* TiNb3Ga2 (space group Cmmm, No. 65): PET-OMAD-S (machine-learned potential) formation energy -0.26 eV/atom